GFN1-xTB (tight binding) predicts that tetragonal SiC₃ (P-4m2) has a maximum phonon frequency at Γ (simulation cell) of 1026 cm⁻¹.